{"formula": "(101) face of alpha-cristobalite SiO₂ carrying 4.9 hydroxyls per square nanometre as single silanols", "case": "C atom (in C6H18N3Si; bonded to 3 H and N; one of 6 alike) of the adsorbed product of the step O-H* + SiH(NMe2)3 → O-Si(NMe2)3* + H2, θ = 0.61 nm⁻²", "xc": "HSE06 ΔSCF on r2SCAN+rVV10 geometries", "remark": "its lab check passed, but had no case like this; the product may have lower forms", "EB(C 1s) (adsorbate-free surface E_vac = 0, calibrated to one experimental line) [eV]": 291.20}